La4GeSb2Se (P2/m) by hybrid DFT (HSE06) -> calculated band gap 0.0 eV
ThTlSe2Cl (P21/m) by hybrid DFT (HSE06) -> calculated band gap 2.7 eV
Sc4GeTe3 (Cmmm) by hybrid DFT (HSE06) -> calculated band gap 0.0 eV
NaMg2(SO3)2(OH)·H2O (P-1) by hybrid DFT (HSE06) -> calculated band gap 6.5 eV
La4ON2 (R-3m) by hybrid DFT (HSE06) -> calculated band gap 0.0 eV
KGaSnTe3 (Cmcm) by r2SCAN+rVV10 -> calculated band gap 0.0 eV
TlMnPuCl6 (P-31c) by hybrid DFT (HSE06) -> calculated band gap 3.6 eV
Ba2Pt4BiSb3 (P-4m2) by hybrid DFT (HSE06) -> calculated band gap 0.0 eV
RuMnSr4O8 (Cmmm) by hybrid DFT (HSE06) -> calculated band gap 1.4 eV
Cs2SnO2 (P212121) by hybrid DFT (HSE06) -> calculated band gap 2.9 eV
C10H16Cl2Si2 (P21/c) by r2SCAN+rVV10 -> calculated band gap 4.5 eV
HgSrBaSb2 (Cmc21) by r2SCAN+rVV10 -> calculated band gap 0.4 eV
PaSr2Rb3Te6 (C2/m) by hybrid DFT (HSE06) -> calculated band gap 2.4 eV
Ta2Zn4O9 (P-1) by hybrid DFT (HSE06) -> calculated band gap 4.7 eV
LuFrF4 (C2/c) by hybrid DFT (HSE06) -> calculated band gap 7.6 eV
AuBa4SbI2 (P2/m) by hybrid DFT (HSE06) -> calculated band gap 0.0 eV